First-principles data

Task: estimate the r2SCAN result for Mg6InGa2 (space group Immm).
Answer: interband ε2 (0.5 eV) 156, interband ε2 (0.75 eV) 81, interband ε2 (1 eV) 52, interband ε2 (1.25 eV) 42, interband ε2 (1.5 eV) 33 and interband ε2 (2 eV) 24

Q: What does r2SCAN+rVV10 give for Pb3Po2I2 (space group C2/m)?
A: The volume is 39.5 Å³ per atom.

Task: estimate the r2SCAN result for Sc3Hf2ZrN6 (space group C2/m).
Answer: electrons per atom (filled shells, Sc 3d) 1.5, band centre from the Fermi level (filled shells, Sc 3d) -4.09 eV, electrons per atom (filled shells, Hf 5d) 2.2, band centre from the Fermi level (filled shells, Hf 5d) -4.82 eV, electrons per atom (filled shells, Zr 4d) 2.4 and band centre from the Fermi level (filled shells, Zr 4d) -4.44 eV

Task: estimate the r2SCAN result for Ga3Sn5 (space group Cmmm).
Answer: mean Bader charge (Ga) -0.03 e and mean Bader charge (Sn) 0.02 e